With r2SCAN+U+rVV10, we obtain for Cu2PuBr6 (P21/c) an on-site magnetic moment m_Cu of -0.05 Bohr magnetons and an on-site magnetic moment m_Pu of 4.14 Bohr magnetons.
With r2SCAN, we obtain for LaIn2S4 (Cmcm) a spectral reflectance R(λ) at 450 nm of 26 %, a spectral reflectance R(λ) at 550 nm of 18 %, a spectral reflectance R(λ) at 633 nm of 17 % and a spectral reflectance R(λ) at 650 nm of 17 %.
With r2SCAN, we obtain for Ca8Au2Sn (C2/m) an unscreened Drude plasma energy of 2.14 eV, a lowest principal unscreened plasma frequency of 1.90 eV, a position of the lowest plasmon resonance of 10.37 eV, a LSPR quality factor −ε′/ε″ (λ = 633 nm) of 0.57, a fraction of incident sunlight absorbed by an opaque specimen of 41 % and a luminous transmittance of a 10 nm thick film of 42 %.
With r2SCAN, we obtain for Ba3Ga2TiO8 (P-3m1) a hull distance of 67 meV per atom, a cohesive energy (E_coh) of 5.61 eV/atom and a mass per unit volume of 5.82 g cm⁻³.
With r2SCAN+rVV10, we obtain for Ba3SnBr2 (Immm) a formation energy from the elements of -1.64 eV/atom.
Calculations on Nb6GaSn (Amm2) with r2SCAN yield an ωp of 2.90 eV, a square root of the mean-square Fermi velocity of 3.24 ×10⁵ m/s, a ρλ of 20.8 ×10⁻¹⁶ Ω m², a smallest principal plasma frequency of 2.29 eV, an ωp,max of 3.44 eV and an electrical resistivity times electron mean free path (ρ·λ) for transport along the best axis of 15.0 ×10⁻¹⁶ Ω m².
Calculations on AuGaS2 (Fdd2) with r2SCAN yield an energy spacing of the two uppermost valence bands of 0.06 eV.
With r2SCAN+rVV10, we obtain for KSrPuCl6 (P-31c) an on-site magnetic moment m_Pu of 4.71 Bohr magnetons.
Calculations on CaIrAl6 (P4/mmm) with r2SCAN yield a volume per atom of 19.2 Å3/atom.
Calculations on Mn2Pd6Cu (Fmmm) with r2SCAN yield a Mn 3d partial density of states at the Fermi level per eV per Mn atom of 0.15, a Pd 4d partial density of states at the Fermi level per eV per Pd atom of 0.39 and a Cu 3d partial density of states at the Fermi level per eV per Cu atom of 0.12.
Calculations on Ca2Pd3ZnSn4 (P-4m2) with r2SCAN yield a spectral reflectance R(λ) at 450 nm of 36 %, a spectral reflectance R(λ) at 550 nm of 54 %, a spectral reflectance R(λ) at 633 nm of 65 % and a spectral reflectance R(λ) at 650 nm of 66 %.
Calculations on Y6AsP3S2 (C2/m) with r2SCAN yield a real part of the dielectric function at 633 nm of 6.1 and an imaginary part of the dielectric constant at a wavelength of 633 nm of 3.0.
With r2SCAN, we obtain for CaAu4Al4 (P42/nmc) a calculated bandgap of 0.00 eV.
Calculations on Ca3Fe2Sn7 (Cmmm) with r2SCAN yield a maximum local spin magnetic moment μ_spin within a sphere of 2.50 Bohr magnetons.
With r2SCAN+U, we obtain for Na2LiTiCl6 (P1) a net spin moment of 0.10 μB/atom.
With r2SCAN+rVV10, we obtain for Bi3AsSe3 (P21/m) an incompressibility of 30 GPa.